Computed values

Q: What does r²SCAN give for a Si dangling bond (backed by two Si and one O) near the interface of SiO2 on Si(001) under 1.5% biaxial tension (0.8 Å into Si from interface 2, E_F = E_VBM(Si), H2 molecule reference) (remark: one site in one model; not checked against measurements)?
A: The formation energy from the H-passivated site (charge +1) is 0.89 eV, the formation energy from the H-passivated site (charge 0) is 1.06 eV and the formation energy from the H-passivated site (charge -1) is 2.10 eV.

Q: What does r²SCAN give for a threefold-coordinated Si atom (Si_3≡Si•) near the interface of Al-doped HfO2/SiO2 on Si(001) (0.7 Å into the Si from interface 4, the lower (001) face of Si against SiO2, Fermi level at the VBM of Si, against H2 molecules) (remark: one site in one model; not checked against measurements)?
A: The formation energy from the H-passivated site (charge +1) is 1.15 eV, the formation energy from the H-passivated site (charge 0) is 1.00 eV and the formation energy from the H-passivated site (charge -1) is 1.68 eV.

Task: estimate the HSE result for a C dangling bond back-bonded to three Si atoms near the SiO2/4H-SiC(1-100) interface (1.4 Å into the 4H-SiC from interface 2, Fermi level at the VBM of 4H-SiC, against H2 molecules) (remark: one site in one model; not checked against measurements).
Answer: formation energy from the H-passivated site (charge +1) 2.35 eV, formation energy from the H-passivated site (charge 0) 2.15 eV and formation energy from the H-passivated site (charge -1) 3.87 eV